crystal	symmetry	functional	average distance between Ge and its 5 nearest neighbours [Å]
Cs2PbGe2Te4	C2/m, #12	HSE	2.929
Co2HfSiGe	Cmcm, #63	r²SCAN	2.305
Co2VSiGe	Cmcm, #63	r²SCAN	2.292